rhombohedral CrO3H3 (space group #148) by r2SCAN+U -> magnetic moment per atom 0.43 μB per atom